Crystal; Symmetry; Case; Functional; Remark; Result
rutile GeO2; P42/mnm; (001)-oriented surface, t_film = 7.2 Å; PBEsol; -; surface energy 2.4 J/m2
tetragonal CoCu2; I4/mmm; -; PBEsol; -; "density of states within about 0.2 eV of the Fermi level 0.805 states/eV per atom; mean Fermi velocity 3.634 10⁵ m/s; spin polarisation near the Fermi level -62.72 %; largest spin moment on one atom 1.658 μB"
hexagonal InAl2N3; P63mc; O_N center (next to 1 Al and 3 In), 1 in every 18 substituted; PBEsol; doubtful; "net spin moment of the cell 0.440 μB; largest spin moment on one atom 0.048 μB"
scheelite CaWO4; -; (001)-oriented surface, t_film = 11.5 Å; HSE06@PBE; -; computed smallest direct gap 5.775 eV
InTe; Fm-3m; -; PBE+D3(BJ); -; density of states within about 0.4 eV of the Fermi level 0.405 states/eV per atom
hexagonal ordered Ta0.4Nb0.6N; P-6m2; Hf_Ta center, 1 in every 8 substituted; PET-MAD-S 1.6 (machine-learned potential); -; substitution energy -0.7 eV
Ga3SbS4; I4/mmm; Sn substituting for Sb, 1 in 4; PBEsol; -; "lattice constant a 5.376 Å; lattice constant c 10.67 Å; mean distance from the doped site to its 6 nearest neighbours 2.720 Å; change in volume per atom -0.119 %"
Mg2SnSiN4; Pc; -; LAK; -; hole mass (harmonic mean over directions) 1.191 m_e
Bi2SbAsS3Te3; -; two-dimensional crystal; LDA; doubtful; ionization energy 6.0 eV
trigonal ordered Sc0.25Al0.75N; P3m1; Pb_Al center (site 1 of 3), 1 in every 12 substituted; PBE; doubtful; "net spin moment of the cell 0.125 μB; largest spin moment on one atom 0.021 μB"
WTe2; -; Nb_W center in a sheet, 1 in every 12 substituted; PBE; -; "computed widest gap near the Fermi level 1.174 eV; computed gap between filled and empty levels 0.000 eV"
monoclinic TaAsP; C2/m; -; PBEsol; -; volume 17 Å³/atom
hexagonal InS; P63/mmc; two-dimensional crystal, 2L; LDA; -; electron affinity 4.9 eV
trigonal Sr3TaNb2O9; P-3m1; -; PBEsol; -; volume 13 Å³/atom
tetragonal ordered InP0.5As0.5; P-4m2; v_As^0 center, 32-atom simulation cell; HSE06; -; largest spin moment on one atom 0.054 μB
tetragonal CaBeTiPb2; P4/nmm; -; SevenNet-0 (machine-learned potential); without LO-TO splitting; highest zone-center phonon frequency 433 cm-1